Computed values

[HSE06 ΔSCF on r²SCAN+rVV10 geometries] amorphous Al2O3 with 7.2 OH per nm², surface Al atom (bonded to 4 O, and to N of the adsorbate; 1.8 Å below the adsorbate-free surface's top heavy atom) beside intact adsorbed Hf(NEtMe)4, coverage 0.45 per nm² (remark: its lab check passed, but had no case like this; one small patch, and a learned potential made the glass; the surface is metastable, as it has a lower form; its calibration, in a metal, may not carry over; at best metastable, as a reacted form is lower): core-level Al 2p3/2 binding energy (from the vacuum level of the adsorbate-free surface, calibrated to one measured line) = 79.40 eV